We ran AM05 on Ag3Al in P6_3/mmc (remark: doubtful: it includes the strain energy of another functional's geometry) and found that its E_f is -0.09 eV per atom.
When BaSrTe2 in R3m is calculated with PBEsol+D3(BJ), the E_f is -1.80 eV per atom.
We ran PET-MAD-S 1.6 (machine-learned potential) on BaLa2ZnSe5 in I4/mcm and found that its E_f is -2.04 eV per atom.
We ran PET-OMat-S (machine-learned potential) on PbCdSSe in P3m1 and found that its E_f is -0.56 eV per atom.
We ran DFT (PBEsol) on Ta2Si in P6_3/mmc and found that its E_f is -0.26 eV per atom. Measurements on Ta2Si (I4/mcm) find a formation enthalpy of -29.3 kcal/mol (298 K).
We ran DFT (PBEsol) on Y2CoNiIn4 in Amm2 and found that its E_f is -0.43 eV per atom.
When CuAg in P-6m2 is calculated with hybrid DFT (HSE06) (remark: doubtful: it includes the strain energy of another functional's geometry), the E_f is 0.11 eV per atom.
When MgIrAgIn in F-43m is calculated with SCAN, the E_f is -0.25 eV per atom.
We ran DFT (LDA) on Zr2Nb2AlGa in Cmcm (remark: doubtful: it includes the strain energy of another functional's geometry) and found that its E_f is -0.37 eV per atom.
When LiNaMoO4 in I-4 is calculated with DFT (r2SCAN), the E_f is -2.21 eV per atom.
We ran DFT (r2SCAN) on CsLi2F3 in I4/mmm and found that its E_f is -3.05 eV per atom.
When BeCu2GeTe2Se2 in C2 is calculated with DFT (PBEsol), the E_f is -0.22 eV per atom.
We ran hybrid DFT (HSE06) on Cs2K2OIBr in I4mm and found that its E_f is -1.51 eV per atom.
When CoIn2SnBi in P3m1 is calculated with hybrid DFT (HSE06), the E_f is 0.29 eV per atom.
When BaSrZr2O6 in P-6m2 is calculated with DFT (PBEsol), the E_f is -3.28 eV per atom.
We ran MACE-MPA-0 (machine-learned potential) on Al5P4Sb in Cm and found that its E_f is -0.51 eV per atom.